DFT results

θ-alumina, Ga_Al-Mg_Al, charge +1, spin 1, on the Al site with 4 O at a mean 1.77 Å and the Al site with 6 O at a mean 1.93 Å, about C1 symmetry, nucleus: Ga with 4 O at 1.81 to 1.85 Å, part of the defect, 4.24 Å from the atom with the most spin; r2SCAN on HSE06 geometries; CQ(⁶⁹Ga) 17.0 MHz; local spin population from Voronoi analysis -0.001 electrons
monoclinic gallium oxide, Al_Ga-Mg_Ga, charge +1, spin 1, on the Ga site with 6 O at a mean 2.00 Å and the Ga site with 6 O at a mean 2.00 Å, about C1 symmetry, nucleus: Ga with 4 O at 1.80 to 1.93 Å, 3.63 Å from the atom with the most spin; PBEsol on HSE06 geometries; CQ(⁶⁹Ga) 25.8 MHz; local spin population from Voronoi analysis -0.003 electrons
wurtzite gallium nitride [P6₃mc, #186], Cd_Ga-Cd_Ga, charge -1, spin 1/2, about Cs symmetry, nucleus: Ga with 4 N at 1.89 to 1.95 Å, 1.89 Å from the atom with the most spin, mean of 2 alike; DD-PBE0 on HSE06 geometries; CQ(⁶⁹Ga) 8.08 MHz; local spin population from Voronoi analysis -0.004 electrons
w-aluminum nitride, Ga_Al-Nᵢ, charge +2, spin 1/2, about C1 symmetry, nucleus: Ga with 3 N at 1.86 to 1.87 Å, part of the defect, 2.44 Å from the atom with the most spin; DD-PBE0 on HSE06 geometries; CQ(⁶⁹Ga) 108 MHz; local spin population from Voronoi analysis -0.001 electrons
monoclinic IGZO [P2/m, #10], W_In-Fᵢ, Ga and Zn ordered in rows, charge +1, spin 1/2, on the In site with 6 O at a mean 2.19 Å, about Cs symmetry, nucleus: Ga with 5 O at 1.86 to 2.09 Å, 3.64 Å from the atom with the most spin; HSE06 hybrid DFT (remark: sensitive to the k-mesh); CQ(⁶⁹Ga) 23.2 MHz; EFG asymmetry (Vxx − Vyy)/Vzz 0.01; local spin population from Voronoi analysis 0.001 electrons; s contribution to the site's PAW-sphere spin magnetisation 0.001 electrons; site-projected net spin of p character (PAW sphere) 0.001 electrons